Calculated properties

the gas-phase dissociation Hf(NMe2)(OEt)⁻ → Hf(NMe2) + OEt⁻ by ωB97M-V//ωB97X-D3(BJ) (remark: not checked against measurements; more diffuse functions might bind the anion more) -> 0 K dissociation energy 3.54 eV
the gas-phase dissociation ZnEt(OH)⁺ → ZnEt + OH⁺ by ωB97M-V//ωB97X-D3(BJ) (remark: not checked against measurements) -> 0 K dissociation energy 7.95 eV
gas-phase elimination of an atomic chlorine anion from PCl2⁻ to leave PCl by ωB97M-V//ωB97X-D3(BJ) (remark: not checked against measurements) -> 0 K dissociation energy 1.44 eV
gas-phase elimination of an atomic fluorine anion from RuOF⁻ to leave RuO by ωB97M-V//ωB97X-D3(BJ) (remark: not checked against measurements; a ground state's spin is unsure) -> 0 K dissociation energy 3.40 eV
gas-phase dissociation Ru(acac)2(CO)2⁻ → Ru(acac)(CO)2⁻ + acac, acac: acetylacetonato by ωB97M-V//ωB97X-D3(BJ) (remark: not checked against measurements) -> 0 K dissociation energy 2.20 eV
gas-phase elimination of an atomic chlorine anion from MgCl(NH2)⁻ to leave Mg(NH2) by ωB97M-V//ωB97X-D3(BJ) (remark: not checked against measurements) -> 0 K dissociation energy 1.84 eV
the gas-phase dissociation GeH3F⁻ → GeH2F + H⁻ by ωB97M-V//ωB97X-D3(BJ) (remark: not checked against measurements; the ion is at best metastable) -> 0 K dissociation energy 2.37 eV
removal of one neutral chlorine atom from gaseous SiClBr2I⁻ to leave SiBr2I⁻ by ωB97M-V//ωB97X-D3(BJ) (remark: not checked against measurements) -> 0 K dissociation energy 2.62 eV